Computed values

Nb2TaMo6 [C2/m, #12], uniaxial [100] strain of -3% / AM05 / DOS within ~0.2 eV of E_F: 0.510 states/eV per atom